DFT results

DFT (PBEsol) gives the band of the Si-H stretch of SiH bonded to two Cl and Si (one mode per cell) at the reacting site after the step SiH2Cl2(g) → SiHCl2* + H* (at the two atoms of one dimer (bare Si and bare Si)) on clean Si(001)-(2×1) surface (2.4 nm² cell) (remark: not checked against measurements; the product may have lower forms; rough, from few k-points) an infrared intensity (per cell, summed over both in-plane directions) of 170 km/mol.

DFT (PBEsol) gives the band of the O-H stretch of weakly hydrogen-bonded OH bonded to Si (the lower in wavenumber of 2 such; one mode per cell) at the reacting site before the step O-HfCl3* + N2H4 → O-HfCl2(NHNH2)* + HCl (earlier: HfCl4 binds at O-H and loses Cl as HCl) on hydroxylated α-cristobalite SiO2(101) (single silanols, 4.9 OH/nm²) (1.6 nm² cell) (remark: not checked against measurements; rough, from few k-points) an infrared intensity (per cell, summed over both in-plane directions) of 790 km/mol.